V2W3Cr in Cmmm by DFT (r2SCAN) → mean Bader basin volume (V) 10.0 Å³, mean Bader basin volume (W) 18.0 Å³, mean Bader basin volume (Cr) 11.1 Å³
BaAgAuSnSe4 in C2 by r²SCAN+rVV10 shifted to the HSE06 gap → refractive index at 589 nm (along b) 2.87, refractive index at 589 nm (at 5° from a) 3.24, refractive index at 589 nm (nearly perpendicular to the ab plane) 3.29